DFT results

formula & system & theory & remark & energy of the reaction's starting structure, taking the isolated uncharged passivated site plus H₂O in vacuum as zero [eV] & ETS − [E(neutral passivated site) + E(H₂O, gas)] [eV] & EFS relative to isolated neutral passivated site + H₂O(g) [eV] \\
\hline
In dangling bond with two P and one O back bonds near the interface between Al₂O₃ and In-terminated InP(001) & 0.4 Å into the InP from interface 2, the lower cation-terminated (001) face of InP against Al2O3, total charge 0, reaction: In-H + H2O → In-OH + H2 & HISS & one path at one site in one model; an end point may not be fully relaxed; not checked against measurements & -0.37 & 0.58 & -0.67 \\